First-principles data

According to PET-OMat-S (machine-learned potential), TaVC2 (Imm2) has a shear modulus (Hill average) of 137.0 GPa, a Young's modulus (Hill average) of 355.2 GPa, a highest zone-centre vibration of the computed cell of 648.3 cm⁻¹, a Poisson's ratio (Hill average) of 0.296, a longitudinal speed of sound in a polycrystal of 6.830 km/s and a transverse speed of sound in a polycrystal of 3.675 km/s.